We ran LDA on Mo substituting for Ti in TiTaSi4 (F222) (1 in 6) and found that its average DOS within approximately ±0.4 eV of the Fermi level is 0.317 states/eV per atom.

We ran r2SCAN on P substituting for C in Nb2C (Pnma) (1 in 8) and found that its average DOS within approximately ±0.4 eV of the Fermi level is 0.379 states/eV per atom.

When YC<sub>6</sub> (P6<sub>3</sub>/mmc) is calculated with r2SCAN, the average DOS within approximately ±0.4 eV of the Fermi level is 0.206 states/eV per atom.

We ran PBE on Co<sub>4</sub>Ag<sub>5</sub>Sn<sub>3</sub> (P3m1) and found that its average DOS within approximately ±0.4 eV of the Fermi level is 0.765 states/eV per atom, its near-E<sub>F</sub> spin polarization is -50.68 % and its highest spin moment of any atom is 1.745 μ_B.

We ran r2SCAN+D3(BJ)-ATM on a neutral native carbon interstitial in WTi<sub>3</sub>C<sub>4</sub> (R-3m) (32-atom supercell) and found that its average DOS within approximately ±0.4 eV of the Fermi level is 0.265 states/eV per atom.

When TaNb3S4Se4 (P3m1) is calculated with GFN1-xTB (tight binding), the average DOS within approximately ±0.4 eV of the Fermi level is 0.967 states/eV per atom.

We ran PBEsol on a neutral carbon-site vacancy in Ti<sub>2</sub>C (Fd-3m) (24-atom supercell) and found that its average DOS within approximately ±0.4 eV of the Fermi level is 0.720 states/eV per atom.

We ran r2SCAN on Cd substituting for Ca in CaMn2PAs (P3m1) (1 in 6) (remark: doubtful: it relaxed to a cell whose proportions differ from the given one's by over 8%) and found that its average DOS within approximately ±0.4 eV of the Fermi level is 0.369 states/eV per atom, its near-E<sub>F</sub> spin polarization is 3.60 %, its cell spin magnetic moment is 55.34 μ_B and its highest spin moment of any atom is 4.203 μ_B.